First-principles data

* aqueous [WCl₅(H₂O)] complex, octahedral, one unpaired electron: ωB97M-V/SMD//B3LYP-D4 with no outer waters smallest Wiberg bond order among the W–Cl bonds 0.78, largest W–Cl Wiberg bond order 0.96, W–OH2 Wiberg bond index 0.38